K₃Ac₂NpSe₆ [C2/m, No. 12]
functional: r2SCAN+rVV10
electron effective mass m*: 0.69 m0

Cu₂TeBr₆ [R3̄, No. 148]
functional: r2SCAN+rVV10
electron effective mass m*: 0.87 m0

MoSI [F4̄3m, No. 216]
functional: r2SCAN
electron effective mass m*: 0.69 m0

Li4GaRh3O8 [R-3m]
functional: r2SCAN
electron effective mass m*: 1.20 m0

FrPd2O3 [R-3m]
functional: r2SCAN
electron effective mass m*: 7.50 m0

RbKTeO3 [P-3]
functional: r2SCAN
electron effective mass m*: 1.30 m0

Mn₂FeWO₆ [P1, No. 1]
functional: r2SCAN+U
electron effective mass m*: 3.20 m0

Tl₃Pr₂NdTe₆ [C2/m, No. 12]
functional: r2SCAN+rVV10
electron effective mass m*: 0.57 m0

YVSe₂S₂ [P1̄, No. 2]
functional: r2SCAN+rVV10
electron effective mass m*: 2.30 m0

BaEuAg₂Te₂F₂ [P4mm, No. 99]
functional: r2SCAN
electron effective mass m*: 0.28 m0

CsRb2GdF6 [C2/m]
functional: r2SCAN
electron effective mass m*: 0.55 m0

Li₂UNpN₄ [I4̄m2, No. 119]
functional: r2SCAN
electron effective mass m*: 8.90 m0

AgCoIO₆ [C2, No. 5]
functional: r2SCAN
electron effective mass m*: 2.30 m0

K₂NpSe₃ [C2/m, No. 12]
functional: r2SCAN+rVV10
electron effective mass m*: 32.00 m0

Na₂ScInBr₆ [R3, No. 146]
functional: r2SCAN+rVV10
electron effective mass m*: 3.90 m0

Pr₃OsO₇ [Cmcm, No. 63]
functional: r2SCAN
electron effective mass m*: 1.40 m0

(NS₂)(AsF₆) (dithionitronium hexafluoroarsenate) [C2/m, No. 12]
functional: r2SCAN+rVV10
electron effective mass m*: 2.90 m0

NaCuCl₄ [P2₁/c, No. 14]
functional: r2SCAN+rVV10
electron effective mass m*: 2.60 m0

åkermanite (dicalcium magnesium disilicate)
functional: r2SCAN
electron effective mass m*: 0.51 m0

Sr2PdH4 [Pnma]
functional: r2SCAN
electron effective mass m*: 0.79 m0

Y₃Ag₃ZrSe₈ [R3̄m, No. 166]
functional: r2SCAN+rVV10
electron effective mass m*: 1.10 m0

FeNbO4 [Pnc2]
functional: r2SCAN+U
electron effective mass m*: 7.50 m0

CdS₂O₆F₂ (cadmium fluorosulfate) [P3̄, No. 147]
functional: r2SCAN+rVV10
electron effective mass m*: 0.69 m0

C₉H₉ClO [Fdd2, No. 43]
functional: r2SCAN+rVV10
electron effective mass m*: 4.80 m0